DFT results

Zr3Fe (Cmcm)
functional: SevenNet-0 (machine-learned potential)
formation energy: -0.1 eV/atom

YSc6InN8 (C2/m), O substitutional on N (O_N) (next to 4 Sc and 2 Y), 1 of 16 replaced
functional: DFT-r2SCAN
substitution energy: -3.1 eV

Mn2FeSn3 (Cmmm), Zn substitutional on Sn (Zn_Sn) (site 1 of 2), 1 of 18 replaced
functional: r2SCAN+rVV10
density of states within about 0.4 eV of the Fermi level: 0.530 states/eV per atom
spin polarisation near the Fermi level: -14.28 %
net spin moment of the cell: 51.6 μB
largest spin moment on one atom: 3.512 μB

In4Ga3Sb7 (R3), S substitutional on Sb (S_Sb) (site 2 of 3), 1 of 14 replaced
functional: DFT-r2SCAN
remark: doubtful
substitution energy: -0.2 eV

Nb2IrAl3(10-10) surface (P63/mmc), 8.9 Å thick
functional: r2SCAN+SOC
density of states within about 0.2 eV of the Fermi level: 0.465 states/eV per atom

HfB2, film with its surfaces parallel to the (10-11) planes, slab thickness of about 15 Å
functional: DFT-HSE06
density of states within about 0.2 eV of the Fermi level: 0.141 states/eV per atom

LaAg2Sn2 (I4/mmm)
functional: DFT-HSE06
remark: doubtful: it includes the strain energy of another functional's geometry
formation energy: -0.5 eV/atom

Sr2Pd3ZnSi4 (P-4m2)
functional: DFT-PBEsol
density of states within about 0.4 eV of the Fermi level: 0.404 states/eV per atom
shear modulus (Hill average): 42.77 GPa
Young's modulus (Hill average): 112.6 GPa
elastic constant C11: 166.9 GPa
elastic constant C12: 47.01 GPa
elastic constant C13: 87.11 GPa

Hf6CuZn5 (C2/m), neutral Hf vacancy (V_Hf) (next to 1 Cu and 7 Zn), 24-atom supercell, referenced to the pure elements
functional: DFT-r2SCAN
formation energy: 1.8 eV

NiCu, film with its surfaces parallel to the (001) planes, ~12 Å thick, outermost Cu replaced by Ag
functional: DFT-HSE06
remark: doubtful
work function: 4.0 eV

GdCo9Si2 (I41/amd)
functional: DFT-PBEsol
elastic constant C13: 129.9 GPa
elastic constant C33: 333.1 GPa
elastic constant C44: 85.81 GPa
largest spin moment on one atom: 6.849 μB
Poisson's ratio (Hill average): 0.302

Zr2Sn2S7Se (Pm), neutral S vacancy (V_S) (site 5 of 5), 24-atom supercell, referenced to the pure elements
functional: HSE06+D3(BJ)
remark: doubtful: it includes the strain energy of another functional's geometry
formation energy: 1.9 eV

Fe3As(111) surface (Pm-3m), 4.1 Å thick
functional: MS-B86bl
remark: doubtful: it includes the strain energy of another functional's geometry
surface energy: 1.4 J/m2

PbSnO3 (C2/c), neutral O vacancy (V_O) (site 2 of 3), 40-atom supercell, referenced to the pure elements
functional: DFT (LDA)
remark: doubtful: it includes the strain energy of another functional's geometry
formation energy: 3.9 eV

Cs2PuO2Cl4(001) surface (C2/m), 11.8 Å thick
functional: DFT-HSE06
calculated band gap: 2.9 eV

YPd2Al3 (P6/mmm), neutral Pd vacancy, 54-atom cell, from the pure elements
functional: optB88-vdW
remark: doubtful: it includes the strain energy of another functional's geometry
formation energy: 2.1 eV

SrMgAl3 (I-4m2), neutral Sr vacancy (V_Sr), 45-atom supercell, referenced to the pure elements
functional: SevenNet-0 (machine-learned potential)
formation energy: 2.3 eV

β-ZrSi (Cmcm), Sn substitutional on Si (Sn_Si), 1 of 12 replaced
functional: DFT-r2SCAN
density of states within about 0.4 eV of the Fermi level: 0.335 states/eV per atom

PbCd3SeS3 (Cm)
functional: DFT-PBEsol
formation energy: -0.5 eV/atom

Hf3RhCu2, film with its surfaces parallel to the (110) planes, ~9 Å thick ({110} of the parent cubic lattice)
functional: LDA (VWN)
calculated band gap: 0.0 eV

MgYSc2Zn4(10-10) surface (R-3m), 4.1 Å thick
functional: DFT-HSE06
density of states within about 0.2 eV of the Fermi level: 0.651 states/eV per atom

Hf5NbRu6 (Immm), (001) surface, 20.3 Å film
functional: DFT-r2SCAN
work function: 4.3 eV

NiPt2AgCu4 (Pmm2)
functional: DFT-r2SCAN
density: 12.82 g/cm³
mean distance to the nearest neighbour: 2.542 Å
lattice constant a: 2.692 Å
lattice constant b: 7.418 Å
lattice constant c: 5.263 Å
mean distance from Ni to its 12 nearest neighbours: 2.604 Å

cubic SrTiO3 (Pm-3m), Ge substituting for Ti, 1 in 8
functional: RS-DDH
calculated widest gap near the Fermi level: 3.567 eV
calculated gap between filled and empty levels: 3.567 eV
measured: undoped SrTiO3 (cubic perovskite, Pm-3m): band gap 3.1 eV